Compound; System; Method; Remark; ⁶⁷Zn quadrupolar coupling constant C_Q [MHz]; Electric field gradient asymmetry parameter
amorphous ternary oxide containing gallium and zinc in a mole ratio of 1 to 5; "Zn atom (bonded to 4 O; 3.64 Å from the defect) at an O vacancy holding two H (charge 0; as two H on metals; the missing O was bonded to 1 Ga and 3 Zn; nearest metals Ga at 1.8 Å, Zn at 2.0 Å, Zn at 2.7 Å, Zn at 2.8 Å and Zn at 3.1 Å)"; r²SCAN; "such values missed their lab check; a learned potential made the glass"; 33.2; 0.13
amorphous ternary oxide containing gallium and zinc in a mole ratio of 1 to 2; "Zn atom (with a share of the trapped electrons; neighbours O at 1.90, 2.10 and 2.15 Å; nearest metal Zn at 2.37 Å; 1.97 Å from the defect) at an O vacancy holding one H (charge -1; as H on metal; the missing O was bonded to 4 Zn; nearest metals Zn at 1.8 Å, Zn at 1.8 Å, Zn at 2.0 Å, Zn at 2.2 Å and Ga at 3.1 Å)"; HSE06 on r2SCAN geometries; "such values missed their lab check; a learned potential made the glass; it may ionize in a larger cell; metals trap two of the electrons, and in HSE06 such forms are almost never as stable as charge +1"; -32.8; 0.32
non-crystalline In–Ga–Zn oxide with [In]:[Ga]:[Zn] = 2:1:3; "Zn atom (bonded to 4 O; 3.64 Å from the defect) at an O vacancy (charge 0; the missing O was bonded to 2 In and 2 Zn; nearest metals In at 1.3 Å, Zn at 2.1 Å, In at 2.4 Å, Zn at 3.1 Å and Zn at 3.1 Å)"; r²SCAN; "such values missed their lab check; a learned potential made the glass; the sign means little, as η is near 1"; -15.0; 0.96
amorphous ternary oxide containing indium and zinc in a mole ratio of 1 to 3; "Zn atom (neighbours O at 1.86, 1.89 and 1.94 Å; nearest metal Zn at 3.04 Å; 2.13 Å from the defect) at an O vacancy (charge +2; the missing O was bonded to 1 In and 3 Zn; nearest metals Zn at 2.1 Å, Zn at 2.1 Å, In at 2.5 Å, Zn at 2.8 Å and In at 3.3 Å)"; LAK on r2SCAN geometries; "such values missed their lab check; a learned potential made the glass"; 53.1; 0.38